{"compound": "HfVN2", "space_group": "P4/mmm", "system": "-2.4% uniaxial strain parallel to [100]", "method": "r2SCAN meta-GGA", "remark": "not the ground state", "N(E) within ~0.2 eV of E_F [states/eV per atom]": 0.339, "mean Fermi speed [10⁵ m/s]": 4.796, "spin polarization around the Fermi energy [%]": 42.35, "maximum local spin moment [Bohr magnetons]": 1.851}
{"compound": "SnPtTe4", "space_group": "P2/m", "system": "(010) in-plane biaxial strain of -2%", "method": "rev-vdW-DF2", "remark": "doubtful", "N(E) within ~0.2 eV of E_F [states/eV per atom]": 0.412}
{"compound": "WP", "space_group": "P-6m2", "method": "PW91", "N(E) within ~0.2 eV of E_F [states/eV per atom]": 0.399, "mean Fermi speed [10⁵ m/s]": 6.548}
{"compound": "VMoN2", "space_group": "P-6m2", "method": "GGA-PBEsol", "N(E) within ~0.2 eV of E_F [states/eV per atom]": 0.388, "mean Fermi speed [10⁵ m/s]": 3.779}